Computed values

Formula	Space group	Theory	Calculated bandgap [eV]
RbMgIBr2	P4/mbm	r2SCAN meta-GGA	3.34